* hafnium silicate (HfSiO4) (I4_1/amd), Hf vacancy, total magnetization (μB): 1 for q = -1, 0 for q = -2: r2SCAN (remark: one charge is never the lowest (negative U); such values missed their lab check) accepting-mode phonon energy ħΩ for charge state -1, along the -1/-2 configuration coordinate 28 meV, lattice relaxation energy in charge state -2, starting from the relaxed structure of charge state -1 0.86 eV, Huang–Rhys factor in charge state -2, starting from the geometry of charge state -1 18, accepting-mode phonon energy ħΩ for charge state -2, along the -1/-2 configuration coordinate 38 meV, full width at half maximum of the emission band at 0 K for electron capture at charge -1 0.54 eV
* monoclinic HfO2 (P21/c), interstitial F, net spin 2 μB at charge +1 and 1 μB at charge 0, in a metastable form at charge 0: DD-r2SCAN (remark: the same atoms are lower as another defect; such values missed their lab check) accepting-mode phonon energy ħΩ for charge state +1, along the +1/0 configuration coordinate 28 meV, lattice relaxation energy in charge state 0, starting from the relaxed structure of charge state +1 1.64 eV, Huang–Rhys factor in charge state 0, starting from the geometry of charge state +1 49, accepting-mode phonon energy ħΩ for charge state 0, along the +1/0 configuration coordinate 30 meV, full width at half maximum of the emission band at 0 K for electron capture at charge +1 0.58 eV
* wurtzite GaN (P63mc), interstitial O, net spin 1 μB at charge +1 and 0 μB at charge 0: r2SCAN (remark: the same atoms are lower as another defect; such values missed their lab check) accepting-mode phonon energy ħΩ for charge state +1, along the +1/0 configuration coordinate 28 meV, lattice relaxation energy in charge state 0, starting from the relaxed structure of charge state +1 0.88 eV, Huang–Rhys factor in charge state 0, starting from the geometry of charge state +1 24, accepting-mode phonon energy ħΩ for charge state 0, along the +1/0 configuration coordinate 33 meV, full width at half maximum of the emission band at 0 K for electron capture at charge +1 0.32 eV
* zinc-blende SiGe (F-43m), Y on Si's site, an ordered alloy, net spin 0 μB at charge +1 and 1 μB at charge 0: HISS (remark: one vibration describes it poorly; such values missed their lab check) accepting-mode phonon energy ħΩ for charge state +1, along the +1/0 configuration coordinate 9 meV, Huang–Rhys factor in charge state 0, starting from the geometry of charge state +1 29, accepting-mode phonon energy ħΩ for charge state 0, along the +1/0 configuration coordinate 7 meV, full width at half maximum of the emission band at 0 K for electron capture at charge +1 0.04 eV
* monoclinic zirconium dioxide (P2_1/c), Si atom occupying a Zr lattice site, spin-polarized, total moment 1 μB at charge state +1 and 0 μB at charge state 0, not the lowest-energy structure but a metastable one at charge state +1: r2SCAN (remark: such values missed their lab check) accepting-mode phonon energy ħΩ for charge state +1, along the +1/0 configuration coordinate 32 meV, lattice relaxation energy in charge state 0, starting from the relaxed structure of charge state +1 1.28 eV, Huang–Rhys factor in charge state 0, starting from the geometry of charge state +1 29, accepting-mode phonon energy ħΩ for charge state 0, along the +1/0 configuration coordinate 39 meV, full width at half maximum of the emission band at 0 K for electron capture at charge +1 0.63 eV
* alpha-quartz SiO2 (P3221), vacancy of Si, net spin 1 μB at charge -3 and 0 μB at charge -4, in a metastable form at charge -4: HISS (remark: an unsure charge correction; one vibration describes it poorly; such values missed their lab check) accepting-mode phonon energy ħΩ for charge state -3, along the -3/-4 configuration coordinate 18 meV, Huang–Rhys factor in charge state -4, starting from the geometry of charge state -3 54, accepting-mode phonon energy ħΩ for charge state -4, along the -3/-4 configuration coordinate 36 meV, full width at half maximum of the emission band at 0 K for electron capture at charge -3 0.51 eV
* IGZO (InGaZnO4) (P2/m), Li atom occupying a Zn lattice site, ordered-cation model, N↑ − N↓ equivalent to 1 μB at q = 0 and 0 μB at q = -1: DD-r2SCAN (remark: such values missed their lab check) accepting-mode phonon energy ħΩ for charge state 0, along the 0/-1 configuration coordinate 26 meV, lattice relaxation energy in charge state -1, starting from the relaxed structure of charge state 0 1.50 eV, Huang–Rhys factor in charge state -1, starting from the geometry of charge state 0 45, accepting-mode phonon energy ħΩ for charge state -1, along the 0/-1 configuration coordinate 30 meV, full width at half maximum of the emission band at 0 K for electron capture at charge 0 0.47 eV